Crystal	Space group	Case	Method	Result
monoclinic HfMo2O8	C2/c, no. 15	biaxial ε_∥ = +2%, (001) plane	B3PW91	calculated lowest direct bandgap 4.704 eV
Ti2GaSn intermetallic	I-4m2, no. 119	-	r2SCAN	D_calc 6.732 g/cm³; mean NN distance 2.784 Å; lattice constant a 3.937 Å; cell length c 9.046 Å; mean Ga-site bond distance (CN = 12) 2.927 Å